At the r²SCANh level, SnSSe (space group Pbcm) (remark: doubtful: it includes the strain energy of another functional's geometry) shows an energy relative to the Ima2 order with 71% unlike pairs of -3.457 meV/atom.